DFT results

Task: estimate the r²SCAN result for cubic LaTiO3 (Pm-3m).
Answer: ΔH_f -3.5 eV atom⁻¹

Q: What does r²SCAN give for ScIr3Si7 (R-3c)?
A: The ΔH_f is -0.7 eV atom⁻¹.

Experiment gives NaAlO2 (Pna21) a formation enthalpy of -1133 kJ/mol (298 K).
Task: estimate the r²SCAN result for α-NaAlO2 (R-3m).
Answer: ΔH_f -2.8 eV atom⁻¹

Q: What does r²SCAN give for LiMgN (Pnma)?
A: The ΔH_f is -0.8 eV atom⁻¹.

Task: estimate the r2SCAN+U result for Sr4V4O11 (Pm).
Answer: ΔH_f -2.9 eV atom⁻¹

Task: estimate the r2SCAN+rVV10 result for In2Te2Se (R-3m).
Answer: ΔH_f -0.4 eV atom⁻¹

Task: estimate the r²SCAN result for Mg6SeS5 (C2/m).
Answer: ΔH_f -1.6 eV atom⁻¹

Task: estimate the r²SCAN result for Ti3Mn2In (P4/mmm).
Answer: ΔH_f -0.2 eV atom⁻¹

Measurements on (NH4)2S5 (phase not stated) find a formation enthalpy of -69.4 kcal/mol, or -0.201 eV/atom (298 K).
Task: estimate the r2SCAN+rVV10 result for (NH4)2S5 (P2_1/c).
Answer: ΔH_f -0.3 eV atom⁻¹

Task: estimate the HSE06 result for PbBiSe2Br (Pnma).
Answer: ΔH_f -0.6 eV atom⁻¹

Q: What does r²SCAN give for Sr2TeCl2 (P-3m1)?
A: The ΔH_f is -2.5 eV atom⁻¹.

Q: What does r²SCAN give for Ti2AlC MAX phase (P63/mmc)?
A: The ΔH_f is -0.8 eV atom⁻¹.

Q: What does r2SCAN+U give for FeP2O6 (C2/c)?
A: The ΔH_f is -2.3 eV atom⁻¹.

Q: What does HSE06 give for Ti3O3N2 (Cmcm)?
A: The ΔH_f is -2.5 eV atom⁻¹.

Task: estimate the r²SCAN result for Sr2Ta2O7 (Cmcm).
Answer: ΔH_f -3.3 eV atom⁻¹

Q: What does r²SCAN give for Fe2Ni9Cu (P4/mmm)?
A: The ΔH_f is -0.1 eV atom⁻¹.